First-principles data

Within HISS, an ordinary Si-Si bond with one extra N, near the interface of SiO2 with Si(001) (0.2 Å into the amorphous SiO2 from interface 2) (remark: one site in one model; the defect moves or rebonds away from this site; the same calculation in HSE06 missed its lab check) is found to have a defect level (+1/0) above E_V of silicon of 0.90 eV.
a Si dangling bond (backed by two Si and one O) with added O near the interface of HfO2/SiO2 on Si(001) (0.6 Å into the Si from interface 1, the upper (001) face of Si against SiO2) was studied in HISS (remark: one site in one model; one charge is only metastable; a lower structure may be missing; the passivant also bonds to other atoms; the defect moves or rebonds away from this site; the same calculation in HSE06 missed its lab check), where its defect level (+1/0) above E_V of silicon equals 2.29 eV.